DFT results

According to GGA-PBEsol, the band of the O-H stretch of OH bonded to Si (2 modes per cell) at the reacting site before the step O-H* + Hf(MeCp)2Me(OMe) → O-Hf(MeCp)2(OMe)* + CH4 on α-cristobalite SiO2(101) with 4.9 single silanols per nm² (1.6 nm² cell) (remark: not checked against measurements) has an infrared intensity (per cell, field normal to the surface) of 3.4 km/mol.
At the GGA-PBEsol level, the band of the Si-H stretch of SiH bonded to Ge and two Si (one mode per cell) at the reacting site before the step Cl* + H* → HCl(g) (at two bonded surface atoms (Ge-Cl and Ge-H)) on otherwise hydrogen-terminated Si(110) surface (1.3 nm² surface cell) (remark: not checked against measurements; rough, from few k-points) shows an infrared intensity (per cell, summed over both in-plane directions) of 58 km/mol.